Computed values

Within PBE, BaCa2Au4 (space group Immm) (wavelength: 633, thickness: 10) is found to have a chroma C* of 10, a share of sunlight that a flat surface absorbs of 45 %, a transmittance of daylight through a film 10 nm thick of 41 %, a width of the hyperbolic range of photon energy of 0.00 eV and a contrast of the reflectance between polarisations at 633 nm of 29 points.
Within PBEsol, CaGa7 (space group Fm-3m) (wavelength: 633, thickness: 10) is found to have a chroma C* of 1, a share of sunlight that a flat surface absorbs of 12 %, a share of daylight that a film 10 nm thick passes of 12 % and a width of the hyperbolic range of photon energy of 0.00 eV.